Calculated properties

formula; case; method; remark; mixing enthalpy ΔH_mix with respect to ZrSSe and ZrTeSe in the same 2D structure [meV per atom]
Zr4Te3SSe4; sheet; HSE06; doubtful: it includes the strain energy of another functional's geometry; -0.652
Zr4TeS3Se4; sheet; RPBE; doubtful: it includes the strain energy of another functional's geometry; 3.285